formula, space group, case, functional, remark, pair interaction energy (negative = attractive) [eV]
Cs3Y3Zn3BiSe8, #8, pair in the middle configuration, r2SCAN, doubtful, -0.272
In6Se7S, #160, widely separated impurity pair, LDA, doubtful: it includes the strain energy of another functional's geometry, 0.025
Ir4SnP11, #25, small pair separation, HSE06, doubtful: it includes the strain energy of another functional's geometry, 0.034
Ga7SeN8, Cm, far pair, LDA, doubtful: it includes the strain energy of another functional's geometry, -0.412
Zr4Ti7VMo4, #12, widely separated impurity pair, HISS, doubtful: it includes the strain energy of another functional's geometry, -0.072
Ag4Hg2Sn2S5ClSe2, #1, small pair separation, LDA, doubtful: it includes the strain energy of another functional's geometry, -1.255
Al21Si2P10As9, #1, small pair separation, TPSS, doubtful: it includes the strain energy of another functional's geometry, -0.556
Zr5ScNbRh5, #1, small pair separation, SG4, doubtful: it includes the strain energy of another functional's geometry, -0.112
Ga6AlCN6, #5, pair in the middle configuration, SevenNet-0 (machine-learned potential), -, 0.107
Ru8PbB9, #160, small pair separation, MACE-MPA-0 (machine-learned potential), "doubtful: the cell, or its vacuum, may be too small for this result", -2.595
Ga7CuTe9, #1, small pair separation, HSE06, doubtful: it includes the strain energy of another functional's geometry, -3.051
Ga9TeSe5S3, #157, small pair separation, BEEF-vdW, doubtful: it includes the strain energy of another functional's geometry, 0.041